| Formula | Symmetry | Case | Method | Remark | Result |
|---|---|---|---|---|---|
| a free-standing (001) film of 2 cation layers cut from tetragonal (P42/nmc) Hf0.5Zr0.5O2 | - | indexed on a 3.6 × 3.6 × 5.2 Å cell, Hf and Zr in alternate planes, with 2 × (O replaced by 2 F) on each face per 26 Å² cell | PBEsol on r2SCAN+rVV10 geometries | not checked against measurements | E(parent bulk) − E(monoclinic P21/c bulk) 106.7 meV per cation |
| bare (0001) face of ruthenium | - | reaction TiCl4 → TiCl3* + Cl* at a full inhibitor layer of acetic acid (bound by AcOH → C2H3O2* + ½ H2; 7.6 per nm²), less one molecule per cell,, cell footprint 1.57 nm² | r2SCAN+rVV10 | not checked against measurements; from a constrained structure, not a true saddle; includes a rearrangement of the surface; the top may be a constrained point on the way into the layer | energy of the transition state with respect to the separated reactants -0.28 eV; inhibitor-induced shift in transition-state energy (inhibited minus uninhibited surface, each at its best site) 3.04 eV |
| InGaZnO4 in a low-density amorphous state at 5.24 g/cm³ | - | In atom (bonded to 4 O; to 6 O without the defect; 2.53 Å from the defect) at an O vacancy (charge +2; the missing O was bonded to 2 In and 2 Zn; nearest metals Zn at 2.3 Å, In at 2.5 Å, Zn at 3.1 Å, Ga at 3.3 Å and In at 3.3 Å) | LAK on r2SCAN geometries | such values missed their lab check, which had only other elements; a learned potential made the glass; the sign means little, as η is near 1 | quadrupole coupling constant C_Q of ¹¹⁵In 170 MHz |
| interstitial N2 in amorphous InGaZnO_x (In:Ga:Zn = 10:1:1) | - | EF = E_CBM, with respect to N2(g) | HSE06 (relaxed in HSE06) | a learned potential made the glass; not checked against measurements; without dispersion | std. dev. of E_form over sites bordering voids at charge 0 0.46 eV |
| monoclinic HfO2 | P21/c | Nb on Hf's site next to a vacancy of O, on the O site with 4 Hf neighbours at a mean 2.20 Å, net spin 0 μB at charge +1 and 1 μB at charge 0 | r2SCAN | the host also self-traps holes; such barriers missed their lab check, and real ones can be far lower | classical activation energy for hole capture at charge 0, from the CC diagram 1.81 eV; activation barrier for capture of a hole at charge 0, Marcus model 1.83 eV |
| wurtzite GaN | P63mc | Fe on Ga's site next to Si on Ga's site, charge +1, C1 symmetry | RPBE at r2SCAN's lattice | - | interatomic distance d_Si–N from the defect Si, averaged over 4 adjacent N atoms 1.780 Å |
| AlN | - | Sn incorporated on the Al sublattice (Sn_Al), charge -1, atom: N with 3 Al at 1.84 to 1.87 Å and 1 Sn at 2.16 Å, 2.2 Å from the defect | PBEsol ΔSCF on r2SCAN geometries | such values missed their lab check | N 1s core-level shift (CLS) referenced to the ideal bulk crystal -0.92 eV |
| bare TiN(100) | - | reaction OctSH → C8H17S* + H* (by S-H scission, on the surface's metal atoms; OctSH = 1-octanethiol), 1.78 nm² cell | RPBE//r2SCAN+rVV10 | r2SCAN+rVV10 missed its lab check on barriers; a structure isn't fully relaxed; crowded by its periodic images | activation barrier from the adsorbed state 0.84 eV; energy of the transition state with respect to the separated reactants 1.31 eV |
| single Mo-for-S substitution in a freestanding 2H-MoS2 monolayer strained in plane to εxx = εyy = +4% | - | - | HSE06 | not checked against measurements | energy to form the neutral defect with chemical potentials fixed at those of bcc Mo and α-S 5.05 eV; ΔEf, neutral charge state, Mo-rich conditions 3.66 eV; ΔEf, neutral charge state, S-rich conditions 7.82 eV |
| amorphous 3:1:1 indium-gallium-zinc oxide | - | O atom (bonded to 4 In; 2.85 Å from the defect) at an O vacancy (charge 0; the missing O was bonded to 3 In; nearest metals In at 1.7 Å, In at 1.8 Å, In at 2.2 Å, In at 3.2 Å and Ga at 3.6 Å) | r2SCAN | such values missed their lab check; a learned potential made the glass | ¹⁷O C_Q 1.86 MHz; asymmetry parameter of the nuclear quadrupole interaction 0.52 |
| tetragonal (P42/nmc) ZrO2 with In on 12.5% of the cation sites and Nb on 12.5% of the cation sites | - | stress-free, one quasi-random Zr24In4Nb4O64 cell | HSE06 on r2SCAN+rVV10 geometries | the same calculation in r2SCAN+rVV10 missed its lab check | energy difference from the polar Pca2_1 phase, E − E(Pca2_1) 18.1 meV per formula unit |
| vacuum-separated ZrO2 (111) slab containing 5 cation planes and constructed from the non-centrosymmetric orthorhombic structure (space group Pca2_1) | - | c-axis polarization, substitution of 2 F for one O on both sides of the slab (4 per side, cell area 46 Å²) | one-shot HSE06 on r2SCAN+rVV10 orbitals and geometries | not checked against measurements; the k-mesh can miss a band edge | EA (bulk band edge, positive polar face) 3.67 eV; bulk-referenced electron affinity (negative polarization face) 4.36 eV |
| the gas-phase ion-pair formation e⁻ + SiHFBr2 → SiHBr2⁺ + F⁻ + e⁻ | - | - | r2SCAN-D4//ωB97X-D3(BJ) | not checked against measurements | reaction threshold energy from thermochemistry at 0 K 10.80 eV |
| aqueous conversion of [SiO(H2SiO4)(H3SiO4)(OH)]²⁻ (tetrahedral, singlet, ligand bound by 2 O, protonated at O ×5) to [Si(H2SiO4)2(OH)2]²⁻ (tetrahedral, singlet, ligand bound by 2 O, protonated at O ×4) | - | balanced by liquid water; ligand, in any protonation state: silicate | r2SCAN-D4/SMD//B3LYP-D4 with no outer waters | not checked against measurements | ΔG° at 25 °C 10.3 kJ/mol |
| N2H4 adsorbed on Ge(100)-(2×1), with one H on each dimer atom | - | coverage 0.78 per nm², intact | HSE06-D3//r2SCAN+rVV10 | not checked against measurements | adsorption energy E_ads (negative = exothermic) -0.33 eV |
| Ni5Al3 | Cmmm | Ni on Al's site paired with one Al vacancy, with the a axis shorter than b | r2SCAN | not checked against measurements; a lower form of the defect may exist | binding energy of the complex (Al vacancy and Ni on Al's site, positive if bound) -0.06 eV |
| SiCl2* → SiCl* + Cl* on Rh(111) already carrying 7.9 × 10¹⁴ CO/cm² | - | 1.01 nm² of surface per periodic cell | RPBE//rev-vdW-DF2 | not checked against measurements | reaction energy with each species adsorbed separately -0.04 eV |
| AlEt3 adsorbed on α-cristobalite SiO2(101) with 4.9 Si-CH3 per nm² | - | molecular adsorption, coverage 0.61 nm⁻² | r2SCAN+rVV10 | - | Bader charge on the adsorbate (net, positive for electron loss) 0.00 e; vacuum level shift upon adsorption 0.17 eV |
| GaAs (space group F-43m) doped with 6.9×10²⁰ cm⁻³ S occupying 3.12% of the As sublattice | - | periodically repeated neutral dopants, lattice constants fixed at the undoped r2SCAN values, no SOC | HSE06 on r2SCAN geometries | not checked against measurements; the sampled k-points may miss some valleys | Fermi energy above the conduction band edge for jellium doping of the pure host to the same electron density 0.732 eV |
| near-interface oxygen vacancy in a-HfO2/a-In3GaZn2O8 | - | mixed Ga/In/Zn coordination (1/1/1), 6.6 Å inside a-In3GaZn2O8 from interface 2, EF at the top of the a-In3GaZn2O8 valence band, μ set by molecular O2 | HSE06 | one site in one model; not checked against measurements | E_form(q = 0) 3.32 eV |
| H3PO4-facilitated splitting of the Si–N linkage of Si(NH2)2(OH)-NHSiH3 (a molecular model of silicon nitride) by water in aqueous media | - | 3 additional explicit water molecules, 1 M etchant, associative mechanism | r2SCAN-D4/SMD//B3LYP-D4 | this method missed its lab check; probably overstates the barrier, as another protonated group would leave first; ωB97M-V's Si-N barriers are far below those from measured etch rates | ΔG‡(25 °C, largest rise from reactants or any earlier minimum) 42.7 kJ/mol; log10(k_Eyring/s⁻¹) per bond at 25 °C with 1 mol/L etchant 5.3 |
| GaAs | - | Si incorporated on the Ga sublattice complexed with O incorporated on the As sublattice (Si_Ga–O_As), charge 0, atom: O with 1 Si at 1.62 Å and 1 Ga at 1.97 Å, part of the defect | HSE06 ΔSCF on r2SCAN geometries | such values missed their lab check; one k-point can split like atoms by about 0.3 eV | O 1s BE shift referenced to the oxygen-on-arsenic defect with charge +1 -0.38 eV |
| monolayer WS2 on a polar monolayer of α-In2Se3-type Al2Se3 | - | 2×2 on √3×√3 cells, rotated by 30°, the polar layer strained to fit, the polar layer's dipole towards WS2, which lies on its fourfold side | r2SCAN+rVV10 | not checked against measurements | valence band maximum of WS2 relative to that of the polar layer -1.105 eV; valence-band maximum (VBM) energy of WS2 aligned to the vacuum beneath the polar layer -7.743 eV; CB offset of WS2 measured from the polar layer's CB edge -1.105 eV; conduction band minimum of WS2 relative to the vacuum level below the polar layer -5.910 eV |
| amorphous 1:2:1 indium-gallium-zinc oxide | - | In atom (with a share of the trapped electrons; neighbours O at 2.22, 2.23 and 2.45 Å; nearest metal Ga at 2.95 Å; 2.9 Å from the defect) at interstitial H (charge -1; as a hydroxyl; nearest metals Ga at 2.3 Å, In at 2.5 Å, Ga at 2.6 Å, In at 2.8 Å and Ga at 2.9 Å) | r2SCAN | such values missed their lab check, which had only other elements; a learned potential made the glass; it may ionize in a larger cell; metals trap two of the electrons, and in HSE06 such forms are almost never as stable as charge +1; includes a lasting rearrangement of the glass | quadrupole coupling constant C_Q of ¹¹⁵In 249 MHz; asymmetry parameter of the nuclear quadrupole interaction 0.48 |